DFT results

r2SCAN gives Tl2Fe (I41/amd) (remark: doubtful: it includes the strain energy of another functional's geometry) a formation energy from the elements of 0.53 eV atom⁻¹. HSE06+D3 gives SNF3 (Pnma) (pressure: 4 GPa) (remark: doubtful: two programs disagree under rev-vdW-DF2) a unit-cell edge length c of 6.453 Å and a ΔV/V of -18.72 %.